DFT results

Formula & Space group & System & Functional & Remark & Result \\
\hline
Ti5S4 & I4/m & (110) surface, 6.6 Å film & PBEsol & - & DOS near E$_F$ (about ±0.2 eV) 0.487 states/eV per atom \\
NiRh$_5$Ir$_4$ & P4/mmm & (110) surface, slab thickness = 3.8 Å & PBEsol & - & DOS near E$_F$ (about ±0.2 eV) 2.019 states/eV per atom; spin polarisation in the vicinity of the Fermi level -1.69 %; highest spin moment of any atom 0.159 Bohr magnetons \\
LaAlGe2 & Cmcm & (001) surface, 7.1 Å film & HSE06 & doubtful & DOS near E$_F$ (about ±0.2 eV) 0.325 states/eV per atom \\
GaNiZr & P-62m & - & r²SCAN & - & DOS near E$_F$ (about ±0.2 eV) 0.334 states/eV per atom \\
RuB2 & Pmmn & (100) surface, 14.3 Å film & r²SCAN & - & DOS near E$_F$ (about ±0.2 eV) 0.242 states/eV per atom \\
Sn$_2$Lu & Cmcm & (001) surface, slab thickness = 10.6 Å & PBEsol & - & DOS near E$_F$ (about ±0.2 eV) 0.666 states/eV per atom \\
Al$_2$GaLa$_2$Ge & P-6m2 & (11-20) surface, slab thickness = 8.6 Å & PBEsol & - & DOS near E$_F$ (about ±0.2 eV) 0.814 states/eV per atom \\
ZrPt6Zn5 & Cmmm & (010) surface, 12.0 Å film & vdW-DF2 & - & DOS near E$_F$ (about ±0.2 eV) 0.505 states/eV per atom \\
GaY$_2$Te & Cmcm & (001) surface, slab thickness = 6.2 Å & r2SCAN+SOC & - & DOS near E$_F$ (about ±0.2 eV) 1.056 states/eV per atom \\
SnZr$_8$ & I4/mmm & - & HSE06 & - & DOS near E$_F$ (about ±0.2 eV) 0.814 states/eV per atom \\
Zr$_3$O & P6$_3$22 & (11-20) surface, slab thickness = 14.0 Å & r²SCAN & - & DOS near E$_F$ (about ±0.2 eV) 0.751 states/eV per atom \\
TiTa8 & I4/mmm & - & r2SCAN+SOC & - & DOS near E$_F$ (about ±0.2 eV) 1.483 states/eV per atom \\
Rh$_3$Ru$_4$ & P6$_3$/m & (0001) surface, slab thickness = 4.3 Å & HSE06 & - & DOS near E$_F$ (about ±0.2 eV) 0.842 states/eV per atom \\
Ir$_5$Ru & Cmmm & (100) surface, slab thickness = 7.6 Å & HSE06 & - & DOS near E$_F$ (about ±0.2 eV) 0.968 states/eV per atom \\
SrMg3La2 & P4/mmm & (101) surface, 15.1 Å film & r²SCAN & - & DOS near E$_F$ (about ±0.2 eV) 1.029 states/eV per atom \\
WPt4 & I4/m & - & optB86b-vdW & - & DOS near E$_F$ (about ±0.2 eV) 0.862 states/eV per atom \\